DFT results

[DFT (r2SCAN)] La₄AlGe₃ (Pmm2, No. 25): heat of formation = -0.84 eV atom⁻¹
[DFT (r2SCAN)] Sr(OH)At (Pnma): heat of formation = -1.94 eV atom⁻¹
[DFT (r2SCAN)] TiCoCuIn (F-43m, No. 216): heat of formation = -0.18 eV atom⁻¹
[DFT (r2SCAN)] YHfNi10 (Pmmm): heat of formation = -0.28 eV atom⁻¹
[DFT (r2SCAN)] Sc₄CoRh₃ (Pmmm, No. 47): heat of formation = -0.88 eV atom⁻¹
[DFT (r2SCAN)] YMn4Se8 (R-3m): heat of formation = -0.97 eV atom⁻¹
[r²SCAN+rVV10] KHgRuBr₆ (P312, No. 149): heat of formation = -0.76 eV atom⁻¹
[DFT (r2SCAN)] NiRhSn₂ (Pmc2₁, No. 26): heat of formation = -0.31 eV atom⁻¹
[r²SCAN+rVV10] Y₃Bi₂P (P-3m1, No. 164): heat of formation = -1.34 eV atom⁻¹
[r²SCAN+U] BaCrF₅ (C2/c, No. 15): heat of formation = -3.52 eV atom⁻¹
[DFT (r2SCAN)] PbZnIn2O6 (R3): heat of formation = -1.51 eV atom⁻¹
[DFT (r2SCAN)] SrMg3Pt2 (C2/m): heat of formation = -0.73 eV atom⁻¹
[r²SCAN+rVV10] LaCuTe₂ (P-42₁m, No. 113): heat of formation = -1.00 eV atom⁻¹
[DFT (r2SCAN)] Fe₆Pd₁₂Pt (R-3, No. 148): heat of formation = -0.12 eV atom⁻¹
[DFT (r2SCAN)] Sr₂CuAu₃Ga₄ (P-4m2, No. 115): heat of formation = -0.56 eV atom⁻¹
[DFT (r2SCAN)] HfZrNbAu (P4mm, No. 99): heat of formation = -0.29 eV atom⁻¹
[r²SCAN+rVV10] CaGeBr₄ (C2/m, No. 12): heat of formation = -1.42 eV atom⁻¹
[r²SCAN+rVV10] C28H46Ni (P-1): heat of formation = -0.11 eV atom⁻¹
[DFT (r2SCAN)] YMgCu2Ga2 (P-3m1): heat of formation = -0.42 eV atom⁻¹
[DFT (r2SCAN)] Sr2Pd3Ga4Ge (P-4m2): heat of formation = -0.67 eV atom⁻¹
[r²SCAN+rVV10] C₁₀H₁₄B₂Cl₄N₂O₄Pt (P-1, No. 2): heat of formation = -0.57 eV atom⁻¹
[r²SCAN+U] Ce₂W₃O₁₂ (C2/c, No. 15): heat of formation = -2.79 eV atom⁻¹; vs measured: formation enthalpy -4694 kJ/mol
[DFT (r2SCAN)] Sc₂CoIr (Fm-3m, No. 225): heat of formation = -0.76 eV atom⁻¹
[r²SCAN+rVV10] C5H4ClNO (Fdd2): heat of formation = -0.21 eV atom⁻¹